Computed values

formula & case & functional & remark & result \\
\hline
α-cristobalite SiO₂ cut along the (101) plane and hydroxylated to 4.9 Q³ Si–OH groups per nm² & etch step (*O)SiF3 + HF(g) + NH3(g) → *OH + NH3(g) + SiF4(g) (HF breaking the last Si-O back bond, with NH3 as the proton's relay), 1.63 nm² cell & HSE06-D3(BJ)//r²SCAN+rVV10 & r2SCAN+rVV10 missed its lab check on barriers; a barrierless path may exist; a higher saddle may lie on the way; a lower path may exist; the saddle covers only a later part of the step; the saddle covers only part of the step & energy barrier for the reverse reaction, starting from an intermediate 0.45 eV \\
Si(100)-(2×1), with one H on each dimer atom & reaction Si-H* + MnCp2 → Si-Mn(C5H5)* + CpH (ligand exchange on a hydrogen-ended surface), 1.18 nm² cell & rev-vdW-DF2//r²SCAN+rVV10 & not checked against measurements; a higher saddle may lie on the way; a spin crossing wasn't calculated; its electronic state is in doubt; the path was followed in a higher electronic state; the saddle covers only a later part of the step; the saddle covers only part of the step & E_a,rev (from adsorbed products) 0.47 eV \\